Within r²SCAN, LaPd2Zn (space group #62) is found to have a Pd quadrupolar coupling magnitude of 135 MHz, a highest nuclear quadrupole resonance frequency of palladium of 37.5 MHz, a V_zz(Zn) of 6.35 ×10²¹ V/m², an asymmetry parameter η of the Zn EFG tensor of 0.24, a Zn quadrupolar coupling magnitude of 18.7 MHz and a highest nuclear quadrupole resonance frequency of zinc of 5.56 MHz.

Within r²SCAN, NaBa3PdO6 (space group R-3c) is found to have a Ba quadrupolar coupling magnitude of 67.6 MHz, a highest nuclear quadrupole resonance frequency of barium of 36.8 MHz, a V_zz(O) of 11.3 ×10²¹ V/m², an asymmetry parameter η of the O EFG tensor of 0.19, an O quadrupolar coupling magnitude of 7.01 MHz and a highest nuclear quadrupole resonance frequency of oxygen of 2.09 MHz.

Within r²SCAN, La2Ir4AlSi3 (space group #115) is found to have an Al quadrupolar coupling magnitude of 2.89 MHz and a highest nuclear quadrupole resonance frequency of aluminum of 0.867 MHz.

Within r²SCAN, CaTa2O6 (space group P42/mnm) is found to have a Ta quadrupolar coupling magnitude of 407 MHz and a highest nuclear quadrupole resonance frequency of tantalum of 79.0 MHz.

Within r²SCAN, Sr4N2IF (space group #166) is found to have an I quadrupolar coupling magnitude of 369 MHz, a highest nuclear quadrupole resonance frequency of iodine of 111 MHz, a V_zz(F) of -1.37 ×10²¹ V/m² and an asymmetry parameter η of the F EFG tensor of 0.00.

Within r²SCAN, Mg2Ga5Al2 (space group #2) is found to have an Al quadrupolar coupling magnitude of 2.77 MHz and a highest nuclear quadrupole resonance frequency of aluminum of 0.739 MHz.

Within r²SCAN, Sc6Ga2Al (space group P-62m) is found to have an Al quadrupolar coupling magnitude of 10.2 MHz and a highest nuclear quadrupole resonance frequency of aluminum of 3.06 MHz.

Within r²SCAN, Ni3InAs (space group #57) is found to have an As quadrupolar coupling magnitude of 68.3 MHz and a highest nuclear quadrupole resonance frequency of arsenic of 34.6 MHz.

Within r²SCAN, Sr2Rh4PdSn3 (space group P-4m2) is found to have a Pd quadrupolar coupling magnitude of 1.48 MHz and a highest nuclear quadrupole resonance frequency of palladium of 0.444 MHz.

Within r²SCAN, Sc2Mo2Ge2C (space group C2/m) is found to have a Mo quadrupolar coupling magnitude of 6.62 MHz, a highest nuclear quadrupole resonance frequency of molybdenum of 1.98 MHz, a V_zz(Ge) of 9.24 ×10²¹ V/m², an asymmetry parameter η of the Ge EFG tensor of 0.37, a Ge quadrupolar coupling magnitude of 43.8 MHz and a highest nuclear quadrupole resonance frequency of germanium of 7.22 MHz.

Within r²SCAN, KLi2SnF8 (space group #2) is found to have a Li quadrupolar coupling magnitude of 0.151 MHz, a highest nuclear quadrupole resonance frequency of lithium of 0.076 MHz, a V_zz(Sn) of -3.27 ×10²¹ V/m² and an asymmetry parameter η of the Sn EFG tensor of 0.59.

Within r²SCAN, CaAu2(SO4)4 (space group #12) is found to have a S quadrupolar coupling magnitude of 7.64 MHz and a highest nuclear quadrupole resonance frequency of sulfur of 4.19 MHz.

Within r²SCAN, InAlF4 (space group C2/c) is found to have an Al quadrupolar coupling magnitude of 7.43 MHz and a highest nuclear quadrupole resonance frequency of aluminum of 2.23 MHz.

Within r²SCAN, Nb3Co3N (space group #227) is found to have a N quadrupolar coupling magnitude of 0.278 MHz and a highest nuclear quadrupole resonance frequency of nitrogen of 0.209 MHz.

Ba2SrRe2N6 (space group #12) was studied in r²SCAN, where its Sr quadrupolar coupling magnitude equals 50.1 MHz, its highest nuclear quadrupole resonance frequency of strontium equals 8.34 MHz, its V_zz(Re) equals 42.3 ×10²¹ V/m², its asymmetry parameter η of the Re EFG tensor equals 0.39, its Re quadrupolar coupling magnitude equals 1985 MHz and its highest nuclear quadrupole resonance frequency of rhenium equals 579 MHz.

Within r2SCAN+rVV10, C13H7ClF3NO2S (space group P-1) is found to have a S quadrupolar coupling magnitude of 35.3 MHz, a highest nuclear quadrupole resonance frequency of sulfur of 20.0 MHz, a V_zz(Cl) of 35.1 ×10²¹ V/m², an asymmetry parameter η of the Cl EFG tensor of 0.14, a Cl quadrupolar coupling magnitude of 69.3 MHz and a highest nuclear quadrupole resonance frequency of chlorine of 34.7 MHz.